According to r²SCAN+rVV10, the Ru/o-Hf0.5Zr0.5O2/Ru stack in short circuit ((111)-oriented Pca2_1 film, (0001)-oriented metal) (6 cation planes thick, ordered alloy, at +2% biaxial strain, hcp Ru strained to fit the film, abrupt single-domain model, polarization counted from cubic fluorite, at the interface that the polarization points toward) (remark: not checked against measurements) has an areal density of contacts from the film's Hf to the electrode's Ru of 12.7 per nm², a shortest length of contacts from the film's Hf to the electrode's Ru of 3.00 Å and a mean length of contacts from the film's Hf to the electrode's Ru of 3.29 Å.